O<sub>6</sub>PbSnTi in P4<sub>2</sub>nm, no. 102 was studied in r2SCAN+rVV10, where its total magnetic moment per atom equals 0.00 μ_B/atom.
Within r2SCAN, CHfTeZr<sub>2</sub> in Pnma, no. 62 is found to have an elastic shear modulus of 62 GPa and a Young's modulus of elasticity of 158 GPa.
Within r2SCAN+rVV10, Zn4GeTe5 in P3m1 is found to have a bulk modulus K of 49 GPa.
Within PBEsol, Fe<sub>3</sub>Ga<sub>28</sub>N<sub>32</sub>Zn in P3m1, no. 156 is found to have a density of 6.00 g/cc, an energy above the lowest-energy combination of other phases of 90 meV atom⁻¹ and a DOS at E<sub>F</sub> of 0.13 per eV per atom.
ordered Zr<sub>0.5</sub>Ti<sub>0.5</sub>Se<sub>2</sub> in P2/m, no. 10 was studied in vdW-DF3-opt2, where its total magnetic moment per atom equals 0.00 μ_B/atom.
F<sub>8</sub>TaTl in P-1, no. 2 was studied in r2SCAN+rVV10, where its total magnetic moment per atom equals 0.00 μ_B/atom.
Within r2SCAN, Pd<sub>7</sub>Sc in Cmmm, no. 65 is found to have a volume per atom of 15.3 Å³ per atom.
Within r2SCAN, O<sub>11</sub>Ta<sub>10</sub> in P4/mmm, no. 123 is found to have a total magnetic moment per atom of 0.00 μ_B/atom.